DFT results

| crystal | symmetry | case | functional | remark | Ea for diffusion, equilibrium cv, Ru-rich [eV] | Ea for diffusion, equilibrium cv, Ti-rich [eV] |
|---|---|---|---|---|---|---|
| TiRu | #221 | Sn diffusion via vacancies, at a Ru lattice site with a paired Ru vacancy, rich limits bounded by the pure elements or by spontaneously forming vacancies, no competing compounds included | PBEsol on r2SCAN geometries | the same calculation in r2SCAN missed its lab check; a structure wasn't relaxed in its final electronic state; an upper bound; diffusion in real samples may be far faster | 6.74 | 5.23 |